Simulation summary

Within r2SCAN+U, V<sub>7</sub>O<sub>9</sub> [R3c] is found to have a formation energy of -2.35 eV per atom. Sn<sub>2</sub>Cr<sub>2</sub>S<sub>5</sub> [P2/c] was studied in HSE06+D3, where its calculated E<sub>g</sub> (direct) equals 1.31 eV and its crystallographic density D<sub>x</sub> equals 4.59 g/cc.